First-principles data

Formula	Space group	Case	Theory	Computed largest spacing between adjacent energy levels near the Fermi level [eV]	Computed energy gap between occupied and unoccupied states [eV]	observed
akimotoite (magnesium metasilicate)	-	-	TASK	8.860	8.860	MgSiO3 (enstatite, Pbca): band gap = 8.8 eV (300 K, normal-incidence specular reflectance)
BeSb2	C2/c	As substituting for Sb (site 2 of 5), 1 in 32	r²SCAN0	1.399	1.399	-